DFT results

Formula  Case  Theory  Remark  Bader charge of the reacting In atom at the transition state [e]  Bader charge of the reacting H atom at the transition state [e]  Bader charge of the reacting Al atom at the transition state [e]  Bader charge of the reacting C atom at the transition state [e]
InN(0001):H  reaction Al(CH3)3(g) + H* → Al(CH3)2* + CH4(g) (exchange with a surface group; the molecule's C atom bonds to the surface group's H atom, and the rest of the molecule stays on the surface) at a surface In atom, H adatoms at 0.75 per surface atom, 1.30 nm² cell  r2SCAN+rVV10  a carrier lies partly on the slab's underside  1.04  -0.01  2.37  -0.59